At the r²SCAN level, Zr$_2$IrPt$_3$Si$_4$ (space group P$\bar{4}$m2) shows a unscreened plasma energy of free electrons of 2.53 eV, a least unscreened plasma energy over polarisations of 1.90 eV, a lowest plasmon of 20.67 eV, a sunlight absorbed by an opaque piece of 49 %, a daylight through a 10 nm film of 18 % and a width of hyperbolic range of 0.00 eV.
According to r²SCAN, Ti$_5$Ir$_4$Cu (space group P4/mmm) has a unscreened plasma energy of free electrons of 4.71 eV, a least unscreened plasma energy over polarisations of 2.20 eV, a lowest plasmon of 12.69 eV, a sunlight absorbed by an opaque piece of 42 %, a daylight through a 10 nm film of 30 % and a width of hyperbolic range of 0.00 eV.
According to r²SCAN, La$_2$ZrPt$_4$Ga$_3$ (space group P$\bar{4}$m2) has a unscreened plasma energy of free electrons of 3.43 eV, a least unscreened plasma energy over polarisations of 1.43 eV, a lowest plasmon of 13.46 eV, a sunlight absorbed by an opaque piece of 44 %, a daylight through a 10 nm film of 31 % and a width of hyperbolic range of 0.00 eV.
At the r²SCAN level, Ni$_6$Cu$_5$Si (space group Cmmm) shows a unscreened plasma energy of free electrons of 4.10 eV, a least unscreened plasma energy over polarisations of 3.83 eV, a lowest plasmon of 15.21 eV, a plasmonic quality −ε1/ε2 at 633 nm of 0.54, a sunlight absorbed by an opaque piece of 35 % and a daylight through a 10 nm film of 28 %.
At the r²SCAN level, Y$_4$As$_3$Se (space group I4/mmm) shows a unscreened plasma energy of free electrons of 3.78 eV, a least unscreened plasma energy over polarisations of 3.62 eV, a lowest plasmon of 1.19 eV, a width of clear window above plasmon of 0.31 eV, a sunlight absorbed by an opaque piece of 63 % and a daylight through a 10 nm film of 51 %.
According to r²SCAN, Y$_6$Ag$_5$Bi (space group Immm) has a unscreened plasma energy of free electrons of 2.65 eV, a least unscreened plasma energy over polarisations of 2.48 eV, a lowest plasmon of 11.29 eV, a plasmonic quality −ε1/ε2 at 633 nm of 0.15, a sunlight absorbed by an opaque piece of 47 % and a daylight through a 10 nm film of 37 %.
According to r2SCAN+rVV10, Sc6Bi5Sb (space group C2/m) has a unscreened plasma energy of free electrons of 2.59 eV, a lowest plasmon of 15.39 eV, a sunlight absorbed by an opaque piece of 54 %, a daylight through a 10 nm film of 26 %, a width of hyperbolic range of 0.00 eV and a mean interband ε2 from 800 to 2500 nm of 13.
At the r²SCAN level, Ba3Mg3Zn8 (space group Immm) shows a unscreened plasma energy of free electrons of 3.09 eV, a least unscreened plasma energy over polarisations of 2.58 eV, a lowest plasmon of 10.55 eV, a plasmonic quality −ε1/ε2 at 633 nm of 0.74, a sunlight absorbed by an opaque piece of 31 % and a daylight through a 10 nm film of 28 %.
According to r²SCAN, ordered Mg$_3$In$_{0.8}$Al$_{0.2}$ (space group P4/mmm) has a unscreened plasma energy of free electrons of 7.52 eV, a least unscreened plasma energy over polarisations of 7.31 eV, a lowest plasmon of 11.52 eV, a plasmonic quality −ε1/ε2 at 633 nm of 1.7, a sunlight absorbed by an opaque piece of 16 % and a daylight through a 10 nm film of 19 %.
According to r²SCAN, Ni$_3$Rh$_2$ (space group Immm) has a unscreened plasma energy of free electrons of 6.15 eV, a least unscreened plasma energy over polarisations of 5.07 eV, a plasmonic quality −ε1/ε2 at 633 nm of 0.57, a sunlight absorbed by an opaque piece of 26 %, a daylight through a 10 nm film of 14 % and a width of hyperbolic range of 0.00 eV.
According to r2SCAN+rVV10, Ta$_2$Te$_3$ (space group P2$_1$/m) has a unscreened plasma energy of free electrons of 1.80 eV, a least unscreened plasma energy over polarisations of 1.24 eV, a lowest plasmon of 18.77 eV, a sunlight absorbed by an opaque piece of 60 %, a daylight through a 10 nm film of 42 % and a width of hyperbolic range of 0.00 eV.
According to r²SCAN, Y$_3$Au$_7$Si$_4$ (space group C2/m) has a unscreened plasma energy of free electrons of 3.56 eV, a least unscreened plasma energy over polarisations of 2.98 eV, a lowest plasmon of 14.00 eV, a sunlight absorbed by an opaque piece of 44 %, a daylight through a 10 nm film of 21 % and a width of hyperbolic range of 0.00 eV.
At the r²SCAN level, TiRuPtGa (space group I$\bar{4}$m2) shows a unscreened plasma energy of free electrons of 4.82 eV, a least unscreened plasma energy over polarisations of 1.79 eV, a lowest plasmon of 14.96 eV, a sunlight absorbed by an opaque piece of 43 %, a daylight through a 10 nm film of 15 % and a width of hyperbolic range of 1.04 eV.
At the r²SCAN level, WMo$_2$ (space group P$\bar{3}$m1) shows a unscreened plasma energy of free electrons of 8.04 eV, a least unscreened plasma energy over polarisations of 7.98 eV, a lowest plasmon of 10.97 eV, a sunlight absorbed by an opaque piece of 35 %, a daylight through a 10 nm film of 15 % and a width of hyperbolic range of 0.00 eV.
At the r²SCAN level, Sc$_2$Rh$_5$B$_2$As (space group P4/mbm) shows a unscreened plasma energy of free electrons of 3.68 eV, a least unscreened plasma energy over polarisations of 1.96 eV, a lowest plasmon of 16.04 eV, a sunlight absorbed by an opaque piece of 46 %, a daylight through a 10 nm film of 22 % and a width of hyperbolic range of 0.00 eV.
According to r²SCAN, BiPdSe (space group P2$_1$3) has a unscreened plasma energy of free electrons of 2.85 eV, a sunlight absorbed by an opaque piece of 46 %, a daylight through a 10 nm film of 25 % and a mean interband ε2 from 800 to 2500 nm of 32.